Calculated properties

AlPSe in P2₁/m, monoclinic by MACE-MPA-0+D3(BJ) (machine-learned potential) -> volume 23.6 Å³/atom
fcc Ar in Fm-3m, at 6 GPa by HSE06+D3 -> calculated smallest direct gap 11.08 eV, hole mass (harmonic mean over directions) 1.449 m_e; vs experimental value: Ar (solid, Fm-3m) at ambient pressure: band gap = 14.16 eV
Ga₃In₃PSb₅ in Pmm2, orthorhombic by r2SCAN (remark: doubtful: it includes the strain energy of another functional's geometry) -> energy of formation 0.05 eV/atom
N in C2/c, monoclinic by BEEF-vdW -> mean electron mass 2.25 m_e
SnCa₂Se₄ in Cmmm, orthorhombic by PBEsol -> hole mass (harmonic mean over directions) 0.322 m_e, shear modulus (Hill average) 22.80 GPa, Young's modulus (Hill average) 56.67 GPa, median energy of the optical transitions 4.719 eV, Poisson's ratio (Hill average) 0.243
Sn₅Co₂Y₄ in C2/m, monoclinic by r2SCAN -> volume 23.2 Å³/atom
Mg2CdCo4O7 in R3m by MACE-MPA-0 (machine-learned potential) -> volume 12.8 Å³/atom
SiO₂ in P6₂22, hexagonal, +1.6% strain along the [0001] axis, no transverse cell relaxation by HSE06@PBE -> calculated band gap 7.44 eV; vs experimental value: unstrained SiO2 (phase not stated): band gap = 9.0 eV (300 K)
Ca₅P₈ in C2/m, monoclinic, -1% isotropic strain within the (001) plane by HSE06 -> volume 22.2 Å³/atom
SrAuO2 in Cmmm by HSE06 (remark: doubtful) -> calculated band gap 0.47 eV
CsNa3S2 in P-4m2 by SevenNet-0 (machine-learned potential) -> energy of formation -0.92 eV/atom
C₂₀H₈O₂ in P2₁/c, monoclinic by r2SCAN+D3(BJ) (remark: doubtful) -> hole mass (harmonic mean over directions) 2.701 m_e
C₃Ge₁₂Si in R3m, rhombohedral by r2SCAN -> energy of formation 0.45 eV/atom
GaSc₅Te₄ in I4/m, tetragonal by HSE06 -> calculated band gap 0.00 eV
Ni₅RuSi₆ in Pmm2, orthorhombic by r2SCAN -> density of states within about 0.4 eV of the Fermi level 0.255 states/eV per atom, shear modulus (Hill average) 94.05 GPa, Young's modulus (Hill average) 243.6 GPa, Poisson's ratio (Hill average) 0.295, longitudinal speed of sound in a polycrystal 6.950 km/s, transverse speed of sound in a polycrystal 3.749 km/s
GeS₂ in P4₂/nmc, tetragonal, under an applied pressure of 1 GPa by r2SCAN50 -> calculated smallest direct gap 5.228 eV